Relaxed structures from a DFT study of a C vacancy near the interface of SiO2 on the polar faces of 4H-SiC (model 3)

They can include metastable forms and reference structures, such as a clean host or a free molecule. Learned potentials proposed many of the starting structures, and made any amorphous part.

A periodic cell (C181H16O124Si238, charge -1, net moment 1 μB), relaxed in HSE06:
559
Lattice="10.6704 11.089 0 -11.524 11.089 0 -0.2774 0.1456 26.3739" pbc="T T T"
C 3.305 7.451 0.538
C 4.139 4.474 0.588
C 3.694 15.559 0.632
C 2.86 18.55 0.605
C -0.961 3 0.738
C 1.163 5.203 0.74
C 6.335 6.69 0.748
C -5.57 9.623 0.706
C 5.52 9.635 0.672
C -3.474 11.855 0.702
C 7.615 11.867 0.674
C -6.479 12.593 0.71
C 4.608 12.604 0.715
C -4.371 14.833 0.682
C 6.709 14.839 0.694
C 1.968 2.167 0.751
C -1.797 5.953 0.797
C -4.776 6.693 0.788
C 0.346 8.152 0.788
C 8.526 8.962 0.82
C -8.673 10.394 0.84
C 2.431 10.387 0.836
C -11.476 11.127 0.753
C -0.371 11.115 0.796
C 1.539 13.236 0.818
C -1.377 14.074 0.763
C 0.737 16.278 0.777
C -2.212 17.034 0.804
C -0.081 19.24 0.806
C -2.556 8.962 0.857
Si 2.881 5.718 1.244
Si -7.796 13.823 1.235
Si 0.735 3.484 1.342
Si -2.244 4.231 1.333
Si -6.075 7.921 1.327
Si 5.03 7.921 1.278
Si 2.063 8.618 1.32
Si -6.896 10.866 1.296
Si 4.196 10.874 1.289
Si -1.733 12.327 1.316
Si 9.353 12.341 1.283
Si -4.772 13.097 1.325
Si 6.315 13.103 1.324
Si 3.292 13.816 1.279
Si -2.659 15.309 1.338
Si -5.66 16.053 1.299
Si 5.424 16.054 1.327
Si 2.445 16.807 1.291
Si -0.098 6.44 1.367
Si -3.056 7.189 1.377
Si -3.899 10.162 1.4
Si 7.186 10.169 1.365
Si 0.311 14.556 1.389
Si -0.52 17.522 1.387
Si -3.479 18.274 1.353
Si 1.614 19.73 1.384
Si -1.283 20.518 1.417
Si -0.828 9.421 1.472
Si -9.887 11.619 1.627
Si 1.214 11.571 1.693
C 0.753 3.485 3.229
C -2.239 4.226 3.223
C 2.906 5.695 3.152
C -0.092 6.441 3.243
C -6.081 7.928 3.218
C 5.041 7.917 3.171
C 2.118 8.582 3.155
C 7.176 10.151 3.236
C -6.916 10.872 3.208
C 4.181 10.877 3.193
C -1.777 12.34 3.23
C 9.309 12.354 3.203
C -4.784 13.095 3.21
C 6.306 13.1 3.208
C -7.791 13.832 3.161
C 3.299 13.829 3.195
C -2.659 15.307 3.229
C -5.652 16.052 3.187
C 5.434 16.055 3.212
C 2.463 16.803 3.198
C -3.493 18.289 3.233
C -3.07 7.202 3.254
C -3.906 10.145 3.265
C 0.329 14.553 3.27
C -0.515 17.529 3.267
C 1.621 19.742 3.269
C -1.338 20.502 3.289
C -0.859 9.398 3.358
C -9.902 11.62 3.416
C 1.204 11.546 3.501
Si 2.469 3.985 3.819
Si 4.593 6.202 3.814
Si 1.632 6.909 3.834
Si 6.735 8.418 3.839
Si 3.772 9.143 3.821
Si 5.878 11.374 3.849
Si 8.016 13.589 3.842
Si -6.079 14.332 3.818
Si 5.011 14.331 3.838
Si -3.939 16.55 3.838
Si 4.161 17.292 3.849
Si 0.316 1.784 3.906
Si -0.526 4.728 3.861
Si -3.517 5.465 3.853
Si -1.355 7.681 3.913
Si -4.363 8.419 3.868
Si -7.347 9.157 3.872
Si -2.181 10.628 3.912
Si 8.884 10.642 3.873
Si -5.207 11.372 3.86
Si -8.17 12.125 3.887
Si 2.924 12.111 3.926
Si -3.071 13.579 3.853
Si 2.037 15.072 3.854
Si -0.95 15.803 3.881
Si 1.19 18.02 3.883
Si -1.789 18.771 3.884
Si 0.348 20.964 3.95
Si 0.916 9.713 4.046
Si -0.096 12.833 3.953
C 2.46 4.006 5.72
C -3.523 5.476 5.745
C 4.581 6.219 5.708
C 1.599 6.966 5.718
C 6.714 8.427 5.73
C 3.731 9.186 5.706
C -5.227 11.381 5.75
C 5.872 11.383 5.739
C -3.091 13.601 5.747
C 8.009 13.6 5.737
C -6.084 14.345 5.715
C 5.014 14.346 5.732
C -3.95 16.563 5.731
C 4.157 17.304 5.741
C 0.319 1.787 5.784
C -0.528 4.743 5.752
C -1.383 7.706 5.79
C -4.379 8.427 5.757
C -7.36 9.172 5.764
C 8.867 10.645 5.762
C -2.24 10.656 5.79
C -8.196 12.135 5.772
C 2.898 12.142 5.797
C -0.112 12.875 5.819
C 2.033 15.09 5.751
C -0.953 15.827 5.769
C 1.183 18.039 5.773
C -1.807 18.783 5.772
C 0.334 20.988 5.821
Si 1.883 8.839 6.157
Si 2.87 5.749 6.346
Si 4.986 7.949 6.341
Si 6.293 13.109 6.349
Si -5.667 16.078 6.336
Si 0.756 3.521 6.375
Si -2.233 4.246 6.355
Si -0.091 6.484 6.373
Si -3.084 7.209 6.378
Si -6.084 7.935 6.38
Si -3.939 10.147 6.384
Si 7.149 10.147 6.361
Si -6.928 10.895 6.386
Si 4.154 10.889 6.368
Si -9.915 11.644 6.401
Si -1.813 12.374 6.399
Si 9.284 12.373 6.379
Si -4.804 13.111 6.351
Si -7.787 13.87 6.361
Si 3.306 13.856 6.383
Si 0.331 14.594 6.402
Si -2.664 15.332 6.36
Si 5.439 16.071 6.356
Si 2.458 16.808 6.386
Si -0.526 17.552 6.393
Si -3.525 18.291 6.36
Si 1.613 19.757 6.415
Si -1.384 20.503 6.41
Si -0.915 9.468 6.471
Si 1.146 11.585 6.482
C -2.231 4.254 8.236
C 2.865 5.744 8.237
C 4.987 7.949 8.23
C 1.963 8.742 8.177
C 7.148 10.144 8.248
C -4.813 13.114 8.233
C 6.287 13.111 8.231
C -7.8 13.873 8.242
C -2.662 15.344 8.24
C -5.673 16.083 8.222
C 5.429 16.08 8.241
C -3.523 18.299 8.243
C 0.755 3.521 8.264
C -0.098 6.489 8.267
C -3.094 7.209 8.26
C -6.096 7.938 8.267
C -3.956 10.147 8.27
C -6.945 10.899 8.267
C 4.148 10.898 8.254
C -9.925 11.649 8.295
C -1.819 12.378 8.274
C 9.284 12.373 8.253
C 3.299 13.872 8.262
C 0.326 14.617 8.289
C 2.449 16.82 8.275
C -0.525 17.573 8.282
C 1.602 19.769 8.303
C -1.386 20.514 8.299
C -0.993 9.436 8.359
C 1.161 11.687 8.368
Si -3.947 3.758 8.83
Si 6.285 6.725 8.845
Si 3.254 7.487 8.836
Si -4.379 14.851 8.826
Si 2.033 2.293 8.908
Si -0.956 3.01 8.864
Si 4.137 4.51 8.866
Si 1.169 5.255 8.892
Si -1.802 5.99 8.872
Si -4.795 6.717 8.87
Si 0.312 8.222 8.919
Si -2.675 8.922 8.937
Si 8.433 8.921 8.909
Si -5.663 9.664 8.888
Si 5.428 9.667 8.864
Si -8.647 10.409 8.915
Si 2.429 10.418 8.892
Si 10.555 11.153 8.924
Si -3.525 11.877 8.866
Si 7.574 11.875 8.852
Si -6.531 12.636 8.866
Si 4.565 12.628 8.864
Si 1.606 13.393 8.941
Si -1.385 14.099 8.88
Si 3.72 15.583 8.892
Si 0.744 16.338 8.918
Si -2.236 17.076 8.875
Si 2.873 18.533 8.926
Si -0.105 19.292 8.944
Si -0.547 11.159 8.956
C -0.957 3 10.743
C -3.944 3.762 10.692
C -4.79 6.722 10.746
C 6.301 6.727 10.723
C 5.432 9.66 10.75
C -3.533 11.866 10.738
C 7.568 11.865 10.723
C -6.542 12.634 10.749
C 4.556 12.632 10.749
C -4.374 14.853 10.69
C -0.123 0.074 10.833
C 2.035 2.299 10.817
C 4.131 4.504 10.76
C 1.163 5.252 10.793
C -1.788 5.993 10.759
C 3.271 7.459 10.776
C -5.668 9.658 10.772
C -8.652 10.415 10.81
C 2.442 10.415 10.797
C 1.612 13.401 10.848
C -1.385 14.091 10.759
C 3.71 15.589 10.784
C 0.739 16.344 10.817
C -2.216 17.082 10.759
C 2.862 18.531 10.835
C -3.078 20.002 10.822
C 0.326 8.223 10.852
C -2.663 8.909 10.85
C -0.557 11.169 10.862
C -0.1 19.309 10.864
Si -2.225 4.256 11.296
Si -5.231 4.993 11.299
Si -4.814 13.12 11.273
Si 6.284 13.117 11.267
Si -2.655 15.346 11.3
Si -5.664 16.087 11.281
Si 0.729 3.529 11.394
Si 2.857 5.725 11.437
Si -0.095 6.493 11.445
Si -3.085 7.165 11.435
Si -6.083 7.926 11.388
Si 4.999 7.931 11.351
Si -3.957 10.146 11.39
Si 7.142 10.146 11.367
Si -6.936 10.903 11.387
Si 4.157 10.899 11.373
Si -9.928 11.66 11.428
Si 1.171 11.662 11.432
Si -1.871 12.394 11.432
Si 9.23 12.391 11.414
Si 0.302 14.619 11.417
Si -3.516 18.257 11.416
Si -9.057 8.707 11.489
Si 2.034 8.713 11.471
Si -0.961 9.446 11.51
Si -7.775 13.883 11.452
Si 3.327 13.88 11.47
Si 2.436 16.801 11.476
Si -0.525 17.579 11.46
Si -1.386 20.536 11.504
C -2.197 4.266 13.118
C -5.249 4.998 13.113
C -4.821 13.1 13.082
C 6.281 13.097 13.076
C -2.627 15.36 13.122
C -5.68 16.091 13.095
C 5.011 7.893 13.231
C 7.129 10.121 13.241
C 0.699 3.535 13.275
C -6.077 7.892 13.262
C -3.969 10.123 13.264
C -6.915 10.898 13.272
C 4.18 10.895 13.259
C -9.927 11.695 13.311
C 1.172 11.694 13.318
C 9.174 12.404 13.34
C 0.27 14.625 13.296
C -3.51 18.208 13.34
C 2.853 5.695 13.405
C -0.07 6.503 13.368
C -3.078 7.114 13.361
C -9.025 8.737 13.426
C 2.071 8.737 13.411
C -1.928 12.408 13.358
C -7.739 13.888 13.434
C 3.365 13.885 13.449
C 2.429 16.779 13.437
C -0.5 17.593 13.381
C -0.951 9.473 13.474
C -1.38 20.564 13.465
Si 0.229 1.813 13.824
Si -2.824 2.667 13.838
Si 4.619 6.153 13.832
Si -4.364 8.362 13.835
Si 6.724 8.363 13.81
Si -5.207 11.439 13.769
Si 5.886 11.433 13.75
Si -0.197 12.899 13.836
Si -3.256 13.762 13.847
Si -0.593 4.777 13.871
Si -3.568 5.274 13.866
Si 3.844 9.172 13.938
Si -8.173 12.13 13.905
Si 2.926 12.125 13.908
Si -5.887 14.409 13.865
Si 5.216 14.401 13.875
Si -1.022 15.866 13.883
Si -4.002 16.37 13.855
Si 4.2 17.238 13.856
Si 2.379 3.933 14.014
Si 1.642 7.013 14.013
Si -1.39 7.695 14.004
Si -7.248 9.175 13.956
Si -2.328 10.673 13.992
Si 8.765 10.674 13.977
Si 1.955 15.015 14.036
Si 1.214 18.101 14.033
Si -1.826 18.788 13.998
Si -10.301 10.011 14.055
Si 0.8 10.008 14.056
C -3.939 3.738 15.086
C -4.379 14.842 15.082
O 0.083 1.889 15.436
O 4.838 5.943 15.446
O 6.693 8.255 15.435
O -5.072 11.667 15.385
O 6.011 11.65 15.367
O -0.34 12.965 15.449
O -0.895 4.85 15.506
O -6.242 5.94 15.468
H -1.403 7.659 15.486
O -4.395 8.257 15.46
O -8.113 11.947 15.529
O 2.992 11.943 15.531
O -1.326 15.936 15.515
H -1.854 18.76 15.48
O 2.042 3.656 15.649
O 4.221 9.144 15.57
O -6.871 9.153 15.587
O -2.644 10.68 15.627
O 8.445 10.685 15.612
O 1.77 7.207 15.653
O -10.098 10.266 15.701
O 1.013 10.256 15.704
O 1.618 14.734 15.669
O 1.338 18.301 15.673
H -3.932 3.729 16.17
H -4.378 14.839 16.166
Si -3.989 11.106 16.443
Si 7.096 11.102 16.427
Si 1.01 2.67 16.495
Si -5.55 8.749 16.478
Si 5.542 8.742 16.459
Si 0.583 13.746 16.509
Si -9.14 11.276 16.579
Si 1.968 11.269 16.581
Si 4.704 6.045 17.041
Si -0.584 4.903 17.088
Si -1.011 15.982 17.096
Si 4.285 17.138 17.061
Si 1.863 6.772 17.206
O 6.292 9.945 17.248
Si 1.437 17.853 17.224
O -4.805 9.955 17.263
O 1.275 12.547 17.326
O -9.827 12.56 17.316
O 7.464 12.284 17.445
O 0.008 3.452 17.494
O 0.585 5.896 17.485
O 3.172 5.883 17.468
O -5.887 7.535 17.491
O 5.213 7.528 17.474
O -3.6 12.277 17.468
O -0.425 14.529 17.502
O 0.163 16.969 17.496
O 2.751 16.97 17.477
O -8.4 10.544 17.802
O 2.722 10.549 17.803
O -6.027 15.944 17.771
O 5.082 15.954 17.797
O -1.762 5.5 18.032
O -2.193 16.589 18.029
O 1.835 7.864 18.398
O 1.407 18.936 18.425
Si 7.176 12.742 18.942
Si -3.909 12.753 18.956
O -4.482 14.262 18.98
O 6.625 14.259 18.997
Si -5.793 15.186 19.176
Si 5.32 15.193 19.199
Si -1.46 6.287 19.445
O -0.567 7.657 19.423
Si -8.516 10.533 19.415
Si 2.602 10.538 19.415
O -0.998 18.73 19.443
Si -1.884 17.356 19.45
O -7.044 14.257 19.611
O 4.064 14.271 19.639
Si 0.933 8.224 19.707
O -4.982 11.774 19.684
O 6.097 11.772 19.674
Si 0.5 19.301 19.73
O -9.93 9.823 19.843
O 1.184 9.832 19.834
O 8.575 12.641 19.752
O -2.522 12.694 19.79
O -7.261 9.623 19.906
O 3.856 9.62 19.899
O -2.91 6.721 19.988
O -8.455 12.028 20.05
O -3.33 17.769 20.016
O 2.664 12.031 20.058
O -5.072 5.221 20.329
O -5.527 16.305 20.306
O -0.694 5.201 20.386
O -1.099 16.253 20.356
O -5.219 7.873 20.492
O 5.902 7.864 20.51
Si -7.67 13.268 20.743
Si -4.306 6.572 20.771
Si 3.439 13.272 20.762
Si -4.738 17.63 20.781
Si -6.315 8.939 21.025
Si 4.797 8.934 21.02
O 1.386 7.62 21.15
O 0.954 18.709 21.179
Si -5.237 11.692 21.293
Si 5.864 11.69 21.286
Si 8.654 12.723 21.358
Si -2.464 12.772 21.398
O -5.509 10.162 21.735
O 5.599 10.159 21.731
O -6.494 12.631 21.657
O 4.617 12.632 21.672
O -8.597 14.139 21.728
O -1.603 3.118 21.774
Si -0.732 4.465 21.821
O 2.512 14.138 21.755
O -2.091 14.267 21.83
Si -1.155 15.576 21.819
O -7.27 8.131 22.036
O 3.833 8.13 22.021
O -1.4 11.743 22.029
O 9.698 11.673 21.989
O -3.919 12.328 21.98
O 7.195 12.317 21.956
O 2.819 5.694 22.067
O 2.384 16.782 22.102
O -3.964 6.415 22.346
Si 2.495 7.27 22.277
Si 2.065 18.359 22.307
O 0.716 4.16 22.435
O 0.283 15.227 22.433
O -4.41 17.426 22.357
Si 2.318 4.255 22.607
Si 1.882 15.337 22.63
O -1.498 5.444 22.826
O -1.868 16.647 22.773
O -2.315 9.642 23.31
O 8.816 9.568 23.276
Si -2.859 5.996 23.437
Si 9.523 11.015 23.448
Si -3.269 17.043 23.426
Si -1.576 11.072 23.483
O 2.055 7.581 23.838
O 1.632 18.67 23.872
O -11.204 11.037 24.119
O 2.739 4.178 24.182
O -0.11 11.069 24.152
O 2.272 15.262 24.213
O -2.368 7.273 24.274
O -2.9 18.314 24.328
Si -3.44 19.802 24.438
O -3.444 4.99 24.524
Si -2.981 8.726 24.465
O 6.478 8.664 24.514
O -2.485 11.923 24.498
O 8.592 11.854 24.452
O -3.722 15.924 24.469
O -4.585 8.587 24.577
O 4.819 15.114 24.65
O -6.217 15.204 24.605
O 4.118 6.381 24.72
O -7.082 9.057 24.708
O 3.989 9.098 24.671
O -5.102 11.056 24.697
O 5.938 11.141 24.683
O -4.41 13.469 24.692
O 6.814 13.549 24.671
O 3.669 17.442 24.782
Si 3.213 7.706 25.024
Si 3.944 4.806 25.095
Si -7.893 7.691 25.073
Si 3.483 15.863 25.138
Si -5.67 9.632 25.233
Si 5.395 9.692 25.194
Si -3.92 12.052 25.229
Si 7.176 12.083 25.197
Si -4.749 14.932 25.205
Si 6.319 14.957 25.221
Si -10.688 11.473 25.577
Si 0.408 11.481 25.618
O 1.376 1.953 25.725
O -2.501 9.389 25.847
O 8.581 9.381 25.811
O -9.34 10.541 25.805
O 1.762 10.562 25.804
O 0.943 13.047 25.789
H -1.21 3.172 26.014
H 0.821 5.338 26.016
H 6.087 6.831 26.028
H -6.742 12.718 25.987
H 4.328 12.75 25.992
H -1.608 14.239 26.041
H -2.06 6.121 26.083
H -5.031 6.838 26.068
H 0.012 8.328 26.068
H 0.403 16.402 26.054
H -2.454 17.194 26.089
H -0.361 19.394 26.084
